When RuCuGa4 (Pmmm) (+0.75% biaxial strain in the (001) plane) is calculated with LDA, the V/N is 15.1 A^3/atom.
When WMoN₂ (P3m1) (ε_biax = -2.4% in the (0001) plane) is calculated with r²SCAN, the V/N is 9.8 A^3/atom.
When MgZn5O6 (R3) (+1.5% biaxial strain in the (10-10) plane) is calculated with rigid-ion Morse (force field), the V/N is 11.8 A^3/atom.
We ran MACE-MPA-0 (machine-learned potential) on GaAlAsSb (R3m) and found that its V/N is 26.8 A^3/atom.